Calculations on Ni₄Al₂Ti₉O₂₅ in P2₁/m (ion: O, by: vacancy, directions: 1) with a learned potential (on structures that it relaxed and DFT didn't) yield a MLIP migration energy for vacancy-mediated O diffusion along the most favorable pathway of 0.13 eV.
Calculations on La₂FeGaO₆ in P2₁/c (ion: O, by: vacancy, directions: 1) with a learned potential (on structures that it relaxed and DFT didn't) yield a MLIP migration energy for vacancy-mediated O diffusion along the most favorable pathway of 0.44 eV.
With a learned potential (on structures that it relaxed and DFT didn't), we obtain for SrCo₂O₄ in Pmmn (ion: O, by: vacancy, directions: 1) a MLIP migration energy for vacancy-mediated O diffusion along the most favorable pathway of 1.76 eV.
With a learned potential (on structures that it relaxed and DFT didn't), we obtain for Y₂FeGaO₆ in P31m (ion: O, by: vacancy, directions: 1) a MLIP migration energy for vacancy-mediated O diffusion along the most favorable pathway of 1.11 eV.